* HgZn3Se2Te2 [Cm]: MS0 (remark: doubtful: it includes the strain energy of another functional's geometry) heat of formation -0.44 eV/atom
* La<sub>2</sub>PdZnAs<sub>2</sub>O<sub>2</sub> [P-4m2], +1.6% axial strain in the [100] direction: r2SCAN minimum optical phonon frequency ω<sub>min</sub> at the Γ point (imaginary modes negative) 47.20 cm-1
* CoNi<sub>3</sub> [I4/mmm]: r2SCAN unit-cell parameter a 3.467 angstrom, length of lattice vector c 7.020 angstrom, volumetric mass density 9.252 g/cm³, average nearest-neighbor distance 2.451 angstrom
* K<sub>2</sub>CoF<sub>2</sub>Br<sub>2</sub> [C2/m], biaxially strained by +2% in the (001) plane: HSE06 (remark: without LO-TO splitting) top zone-centre optical mode 458 cm-1